First-principles data

* non-crystalline SiO$_{2}$ carrying 4.1 Si-CH$_{3}$ moieties per nm², etch step (*O)3Si(CH3) + H2O(g) → (*O)2Si(CH3)(OH) + *OH (H2O breaking the Si-O back bond), at the Si atom initially coordinated to three O at 1.61, 1.64 and 1.66 Å and one C at 1.84 Å, breaking the 1.66 Å bond, 1.45 nm² supercell: RPBE//r2SCAN+rVV10 (remark: not checked against measurements; one patch of a glass that a learned potential made; one site of one small amorphous model) adsorption energy before reaction (negative if bound) -0.10 eV, reaction energy (from the separated reactants to the product, at the best site found) -1.13 eV
* monoclinic zirconia, C$_\text{O}$ defect, charge +3, spin 1/2, on the O site with 3 Zr at a mean 2.09 Å, about C1 symmetry, nucleus: O with 4 Zr at 2.14 to 2.32 Å, 2.56 Å from the atom with the most spin: HSE06 hybrid DFT net p spin on the atom (in its PAW sphere) 0.011 electrons